First-principles data

1. KAsTi2O6 in Amm2, at 6 GPa: r2SCAN meta-GGA (remark: doubtful) electron effective mass 1.02 m₀
2. He in Im-3m, at 2 GPa: TASK electron effective mass 0.96 m₀
3. GaIn3Se3S in Cm: DFT-LDA electron effective mass 0.11 m₀
4. rhombohedral BN, +4.5% shear strain between [1-100] and [11-20]: DFT-LDA electron effective mass 0.49 m₀
5. ZrLu2CaO6 in R3: DFT (PBEsol) electron effective mass 0.55 m₀
6. Cs6H2ClF3 in Cm: r2SCAN+D3(BJ) electron effective mass 0.58 m₀
7. ZrPbF6 in Cmme: DFT (PBEsol) (remark: doubtful) electron effective mass 2.22 m₀
8. wolframite-type TaGaO4, -1% biaxial strain in the (010) plane: DFT (PBEsol) electron effective mass 0.91 m₀
9. BiYRbH in R3m: HSE06 hybrid DFT (remark: doubtful) electron effective mass 1.48 m₀
10. C10H14O4Pt in P-1, at 3 GPa: DFT-LDA electron effective mass 1.69 m₀
11. MgRb2IBr3 in Immm: optB86b-vdW electron effective mass 0.34 m₀
12. MgZn4SSe4 in R3m: WC electron effective mass 0.12 m₀
13. cassiterite (SnO2): DFT (PBEsol) electron effective mass 0.18 m₀ [observed: electron mass = 0.24 m_e (rutile)]
14. AuS2Cl in C222_1, +1% uniaxial strain along [100]: DFT-LDA electron effective mass 0.32 m₀
15. AlSc3Cd2O8 in R-3m: DFT (PBEsol) electron effective mass 0.33 m₀
16. Ga2Al5P4As3 in R3m, +1.5% biaxial strain in the (10-10) plane: r2SCAN meta-GGA electron effective mass 0.36 m₀
17. C9H14Cl6N2O4 in P2_1: r2SCAN+D3(BJ) electron effective mass 2.81 m₀
18. P4SO6 in P21/c: r2SCAN+rVV10 electron effective mass 1.43 m₀
19. Sr2Ge3O8 in C2/m: r2SCAN meta-GGA electron effective mass 0.37 m₀
20. Na2CdSnSSe3 in Cm: DFT (PBEsol) electron effective mass 0.18 m₀
21. AuCl3 in P2_1/c, at 8 GPa: r2SCAN+D3(BJ) electron effective mass 1.48 m₀
22. AgH4WNSe4 in I-4: r2SCAN+D3(BJ) electron effective mass 2.09 m₀
23. TiMgN2 in R-3m: mTASK electron effective mass 0.45 m₀
24. Y4H11F in Cm: r2SCAN+D3(BJ) electron effective mass 0.60 m₀
25. C2F3N in P2_1/c, at 1.5 GPa: rVV10 electron effective mass 2.65 m₀
26. Ba2CN2H2 in P-3m1: AM05 electron effective mass 0.71 m₀
27. Na2Cs4SbP in P-6m2: r2SCAN meta-GGA electron effective mass 0.19 m₀
28. AlGa3Se2S2 in P3m1: r2SCAN+D3(BJ) electron effective mass 0.51 m₀
29. CSe2 in Pbcn: r2SCAN+D3(BJ) (remark: doubtful) electron effective mass 1.11 m₀
30. CuRbF6 in R-3: HSE06 hybrid DFT (remark: doubtful: two programs disagree under PBEsol) electron effective mass 4.39 m₀
31. C18H10Cl2 in P-1, at 2 GPa: rVV10 (remark: doubtful: two programs disagree under rVV10) electron effective mass 5.05 m₀
32. ordered MgSe0.125Te0.875 in Pmm2, +4.5% uniaxial strain along [010], other dimensions held: HSE06 hybrid DFT electron effective mass 0.19 m₀